nickel nitride (Cmmm, orthorhombic) by r²SCAN -> volume per atom 9.8 Å3/atom
Sn12Cd7Mg5As24 (C2, monoclinic) by r²SCANh -> volume per atom 27.8 Å3/atom
AgK2SbO4 (P4/mmm, tetragonal) by r²SCAN -> volume per atom 15.9 Å3/atom
GeW2Se4S (P3m1, trigonal) by r²SCAN -> volume per atom 22.5 Å3/atom